Relaxed structures from a DFT study of the aqueous equilibrium [CrO2(OH)2] + C2H4O2 ⇌ [CrO3(C2H4O2)] + H2O; ligand, in any protonation state: acetate

They can include metastable forms and fragments. Learned potentials proposed many of the starting structures.

A dissolved species (2 C, 1 Cr, 4 H and 5 O atoms, singlet), relaxed in B3LYP-D4 in a continuum of water:
12
pbc="F F F"
Cr -1.181 -0.633 -1.705
O -0.582 -0.342 0.075
C 0.461 0.218 0.518
C 0.66 0.346 1.981
O 1.369 0.711 -0.255
H 0.343 -0.582 2.476
H -0.002 1.158 2.331
H 1.701 0.597 2.216
O -1.363 -2.195 -1.912
O -0.01 -0.034 -2.615
O -2.546 0.154 -1.895
H 1.149 0.602 -1.215

A dissolved species (2 C, 1 Cr, 4 H and 5 O atoms, singlet), relaxed in B3LYP-D4 in a continuum of water:
12
pbc="F F F"
Cr 0.651 -1.034 -1.419
O -1.923 0.334 -0.032
C -0.898 0.296 0.611
C -0.686 0.882 1.974
O 0.22 -0.324 0.152
H -0.422 0.073 2.673
H 0.164 1.581 1.941
H -1.594 1.396 2.311
O -0.534 -0.773 -2.395
O 0.872 -2.571 -1.23
O 2.12 -0.321 -2.002
H 2.029 0.461 -2.584

A dissolved species (2 C, 1 Cr, 4 H and 5 O atoms, singlet), relaxed in B3LYP-D4 in a continuum of water:
12
pbc="F F F"
Cr -1.016 0.384 -1.495
O -0.113 -0.262 -0.107
C 1.125 -0.019 0.395
C 1.299 -0.623 1.755
O 1.957 0.607 -0.222
H 1.118 -1.708 1.695
H 2.309 -0.424 2.132
H 0.545 -0.199 2.436
O -2.522 1.043 -0.943
O -0.17 1.526 -2.138
O -1.236 -0.772 -2.521
H -3.297 0.447 -0.986

A dissolved species (2 C, 1 Cr, 4 H and 5 O atoms, singlet), relaxed in B3LYP-D4 in a continuum of water:
12
pbc="F F F"
Cr 0.535 -0.921 -1.328
O 0.319 0.746 -0.217
C -0.25 0.121 0.748
C -0.749 0.81 1.961
O -0.357 -1.125 0.544
H 0.002 1.534 2.308
H -1.656 1.371 1.681
H -0.992 0.084 2.746
O -0.724 -1.437 -2.093
O 1.539 -2.079 -1.032
O 1.433 0.104 -2.438
H 0.898 0.792 -2.879

A dissolved species with 12 outer waters (2 C, 1 Cr, 28 H and 17 O atoms, singlet), relaxed in B3LYP-D4 in a continuum of water:
48
pbc="F F F"
Cr -1.856 1.31 -0.769
O -1.451 0.113 0.637
C -0.703 0.207 1.656
C -0.666 -0.898 2.64
O -0.019 1.268 1.916
H -0.79 -1.859 2.128
H -1.527 -0.75 3.316
H 0.26 -0.863 3.226
O -1.413 0.651 -2.137
O -1.012 2.633 -0.437
O -3.422 1.57 -0.725
H -0.133 1.972 1.234
O 0.67 -4.895 0.204
H 0.697 -5.708 -0.323
H 0.552 -4.165 -0.45
O 0.07 -2.674 -1.263
H 0.217 -2.197 -2.115
H -0.887 -2.574 -1.038
O -2.068 4.321 1.738
H -1.622 3.889 0.988
H -2.906 3.815 1.819
O 2.427 0.38 -1.955
H 2.122 -0.038 -1.112
H 2.01 1.28 -1.961
O 0.599 -1.07 -3.457
H 1.312 -0.552 -3.008
H -0.181 -0.496 -3.37
O 1.463 -0.902 0.271
H 2.125 -1.375 0.795
H 0.956 -1.606 -0.208
O 4.875 1.425 -1.227
H 5.247 0.888 -0.511
H 4.05 0.953 -1.502
O 1.426 2.932 -1.919
H 0.619 2.907 -1.371
H 2.129 3.318 -1.345
O -2.499 -2.505 -0.267
H -2.31 -3.196 0.414
H -2.357 -1.66 0.19
O 3.633 3.765 -0.46
H 3.496 3.765 0.5
H 4.148 2.941 -0.646
O -1.762 -4.533 1.463
H -1.589 -4.245 2.372
H -0.87 -4.719 1.079
O -4.423 2.778 1.717
H -4.447 2.077 2.386
H -4.19 2.32 0.887

A dissolved species with 12 outer waters (2 C, 1 Cr, 28 H and 17 O atoms, singlet), relaxed in B3LYP-D4 in a continuum of water:
48
pbc="F F F"
Cr 1.795 1.409 -0.557
O 1.4 0.312 0.931
C 2.14 -0.312 1.74
C 1.547 -1.072 2.865
O 3.428 -0.343 1.632
H 0.499 -0.79 3.007
H 2.14 -0.905 3.774
H 1.612 -2.143 2.608
O 0.749 1.062 -1.702
O 3.287 1.033 -0.964
O 1.685 2.926 -0.089
H 3.759 0.117 0.827
O -1.086 3.672 0.189
H -1.508 3.302 -0.631
H -0.128 3.617 0.015
O -2.718 -0.028 -1.559
H -2.482 -0.142 -0.595
H -3.675 -0.173 -1.606
O -0.343 -2.646 0.458
H 0.622 -2.6 0.215
H -0.434 -3.412 1.044
O 2.187 -2.422 -0.44
H 2.629 -3.294 -0.543
H 1.932 -2.143 -1.351
O -1.072 1.87 2.205
H -1.764 2.115 2.838
H -1.141 2.542 1.472
O 1.462 2.313 3.311
H 1.328 2.519 4.247
H 0.558 2.153 2.958
O -1.342 -2.416 -2.145
H -1.072 -2.615 -1.22
H -1.867 -1.589 -2.057
O -1.974 -0.465 0.984
H -1.56 0.311 1.426
H -1.284 -1.16 0.898
O -2.189 2.651 -2.074
H -2.404 1.701 -1.922
H -3.041 3.082 -2.306
O 3.461 -4.901 -0.682
H 2.869 -5.641 -0.474
H 4.19 -4.989 -0.048
O 1.176 -1.548 -2.885
H 0.26 -1.876 -2.71
H 1.125 -0.602 -2.654
O -4.556 3.988 -2.744
H -4.928 3.684 -3.587
H -5.269 3.846 -2.101

A dissolved species with 12 outer waters (2 C, 1 Cr, 30 H and 18 O atoms, singlet), relaxed in B3LYP-D4 in a continuum of water:
51
pbc="F F F"
Cr -1.149 1.639 -1.176
O -0.484 1.064 0.618
C -0.587 1.595 1.755
C 0.148 1.038 2.919
O -1.288 2.663 1.965
H 0.328 -0.032 2.784
H -0.399 1.242 3.848
H 1.118 1.561 2.962
O -0.107 1.994 -2.319
O -1.609 3.07 -0.548
O -2.468 0.99 -1.781
H -1.644 3.002 1.091
O -0.31 -0.498 -1.372
H 0.175 -0.642 -2.217
H 0.354 -0.748 -0.673
O 2.926 0.837 0.505
H 2.887 0.914 -0.478
H 2.637 1.721 0.827
O -3.882 -0.856 0.014
H -3.593 -0.122 -0.558
H -3.269 -1.589 -0.228
O 2.22 3.402 1.341
H 1.658 3.904 0.702
H 3.037 3.919 1.409
O 0.623 4.776 -0.44
H -0.21 4.26 -0.498
H 0.357 5.639 -0.089
O -1.82 -2.674 -0.551
H -1.461 -2.668 0.368
H -1.34 -1.924 -0.974
O 2.02 -3.217 -1.591
H 1.221 -3.796 -1.627
H 1.874 -2.646 -0.802
O 1.433 -1.434 0.462
H 0.789 -1.637 1.173
H 1.933 -0.613 0.693
O -2.707 -0.418 2.455
H -3.207 -0.528 1.606
H -3.347 -0.62 3.154
O -0.335 -4.686 -1.716
H -0.932 -4.029 -1.281
H -0.355 -5.466 -1.141
O 1.526 -1.185 -3.298
H 1.47 -1.445 -4.229
H 1.751 -2.007 -2.782
O 2.678 1.12 -2.266
H 2.375 0.276 -2.673
H 1.871 1.665 -2.274
O -0.75 -2.264 1.983
H -1.437 -1.609 2.271
H -0.717 -2.938 2.678
